1. Ni5Al6 (space group Immm, #71): PBEsol volume 12.5 Å³ per atom
2. Ga2TeS (space group P-3m1, #164), P-3m1 atomic arrangement with 0% mixed pairs: r²SCAN+D3(BJ) volume 25.7 Å³ per atom